First-principles data

With DFT-r2SCAN, we obtain for the (001) facet of PbIn2ZnP4 [#121] (remark: may be polar) a surface energy of 0.8 J/m². With r²SCAN+rVV10, we obtain for the (102) facet of ordered AlSb0.5As0.5 [#122] a surface energy of 0.8 J/m².